[r2SCAN on r2SCAN+rVV10 geometries] hydroxylated hexagonal La2O3(0001), with 10.0 OH per nm², surface O atom (bonded to 5 La; 3.2 Å below the adsorbate-free surface's top heavy atom) beside the adsorbed product of the step O-H* + O-Hf(C5H5)(NMe2)2* → (O)2Hf(C5H5)(NMe2)* + HNMe2 (earlier: HfCp(NMe2)3 binds at O-H and loses NMe2 as HNMe2), coverage 0.83 per nm² (remark: one of several forms of this termination; the surface is metastable, as it has a lower form; the product may have lower forms; a little less sure, as it converged slowly): QTAIM charge of O in the presence of the core hole, including the hole's charge = -0.85 e
[r2SCAN on r2SCAN+rVV10 geometries] hydroxyl-covered m-HfO2(-111) with terminal OH at 2.3/nm², bridging OH at 2.3/nm² and H2O at 2.3/nm², surface O atom (bonded to 2 H and Hf; donating an H bond to O; 0.2 Å below the adsorbate-free surface's top heavy atom) beside intact adsorbed HfCl4, coverage 0.76 per nm² (remark: a bond of the surface opens): O Bader charge (ground state) = -1.28 e, QTAIM charge of O in the presence of the core hole, including the hole's charge = -0.84 e
[r2SCAN on r2SCAN+rVV10 geometries] amorphous SiO2 (OSiMe3: 2.1 nm⁻², OH: 2.1 nm⁻²), surface O atom (bonded to H and Si, and to Hf of the adsorbate; donating an H bond to O; 2.8 Å below the adsorbate-free surface's top heavy atom; one of 2 alike) beside intact adsorbed HfCl4, coverage 0.69 per nm² (remark: one small patch, and a learned potential made the glass; the surface is metastable, as it has a lower form): O Bader charge (ground state) = -1.53 e, QTAIM charge of O in the presence of the core hole, including the hole's charge = -0.94 e
[r2SCAN on r2SCAN+rVV10 geometries] monoclinic ZrO2(001) hydroxylated to 7.5 bridged OH groups/nm², surface O atom (bonded to H and 2 Zr, and to Zr of the adsorbate; level with the adsorbate-free surface's top heavy atom) beside the adsorbed product of the step O-H* + ZrCp(NMe2)3 → O-Zr(C5H5)(NMe2)2* + HNMe2, coverage 0.93 per nm² (remark: the product may have lower forms): O Bader charge (ground state) = -1.37 e, QTAIM charge of O in the presence of the core hole, including the hole's charge = -0.88 e